Computed values

PBEsol gives BaPbZr2O6 in Amm2 a crystallographic density Dx of 7.111 g cm⁻³, a ⟨dNN⟩ of 2.174 Å, a length of lattice vector a of 4.158 Å, a b lattice parameter of 8.357 Å, a unit-cell parameter c of 8.372 Å and a ⟨d⟩ from the Ba site to its 8 NNs of 2.875 Å.

PBEsol predicts that AsBNP in P3m1 has a crystallographic density Dx of 3.951 g cm⁻³, a ⟨dNN⟩ of 1.774 Å, a length of lattice vector a of 3.033 Å, a unit-cell parameter c of 6.896 Å and a ⟨d⟩ from the As site to its 3 NNs of 2.068 Å.

LDA predicts that spinel CdCr2S4 in Fd-3m (spins alternating (001) planes) has a crystallographic density Dx of 4.534 g cm⁻³ and a ⟨dNN⟩ of 2.373 Å. In experiments on CdCr2S4 (spinel, Fd-3m), the density is 4.26 g/cm³ (X-ray).

PBE gives Al2In2Eu in Imm2 a crystallographic density Dx of 5.802 g cm⁻³, a ⟨dNN⟩ of 2.855 Å, a length of lattice vector a of 4.498 Å, a b lattice parameter of 4.757 Å, a unit-cell parameter c of 11.65 Å and a ⟨d⟩ from the Eu site to its 16 NNs of 3.626 Å.

PBEsol predicts that TiO2 (titanium dioxide) in Fd-3m has a crystallographic density Dx of 1.822 g cm⁻³, a ⟨dNN⟩ of 1.808 Å, a length of lattice vector a of 8.350 Å and a shortest distance between titanium and a neighbouring atom of 1.808 Å. When TiO2 (rutile, P42/mnm) is measured, the density is 4.25 g/cm³ (synthetic).

PBE predicts that Ir6ZrBaSi4 in P6/mmm has a crystallographic density Dx of 12.30 g cm⁻³, a ⟨dNN⟩ of 2.567 Å, a length of lattice vector a of 5.595 Å, a unit-cell parameter c of 7.441 Å and a ⟨d⟩ from the Ba site to its 20 NNs of 3.378 Å.

PBE gives H2PbNi2As2O10 in C2/m (remark: not the ground state) a crystallographic density Dx of 5.370 g cm⁻³, a ⟨dNN⟩ of 1.624 Å, a length of lattice vector a of 9.299 Å, a b lattice parameter of 6.184 Å, a unit-cell parameter c of 7.711 Å and an angle between the a and c axes of the conventional cell of 117.4 °.

PBEsol gives NiRuFe2 in R-3m a crystallographic density Dx of 9.725 g cm⁻³, a ⟨dNN⟩ of 2.496 Å, a length of lattice vector a of 2.558 Å, a unit-cell parameter c of 24.55 Å and a ⟨d⟩ from the Ru site to its 12 NNs of 2.564 Å.

PBEsol predicts that Ba5As3H in P6_3/mcm has a crystallographic density Dx of 5.310 g cm⁻³, a ⟨dNN⟩ of 3.180 Å, a length of lattice vector a of 9.397 Å, a unit-cell parameter c of 7.462 Å and an average first-shell bond length around the Ba site of 3.540 Å.

PBE predicts that Ti2HfSr3O9 in P4/mmm has a crystallographic density Dx of 5.794 g cm⁻³, a ⟨dNN⟩ of 2.145 Å, a length of lattice vector a of 4.035 Å, a unit-cell parameter c of 11.99 Å and a ⟨d⟩ from the Hf site to its 6 NNs of 2.048 Å.

r²SCAN gives Zn3MgSb2S in P4/mmm a crystallographic density Dx of 4.910 g cm⁻³, a ⟨dNN⟩ of 2.664 Å, a length of lattice vector a of 5.639 Å, a unit-cell parameter c of 5.276 Å and a ⟨d⟩ from the Sb site to its 6 NNs of 2.759 Å.

PBEsol gives Zn4PbS5 in R3m a crystallographic density Dx of 4.862 g cm⁻³, a ⟨dNN⟩ of 2.365 Å, a length of lattice vector a of 3.833 Å, a unit-cell parameter c of 50.66 Å and an average first-shell bond length around the S site of 2.332 Å.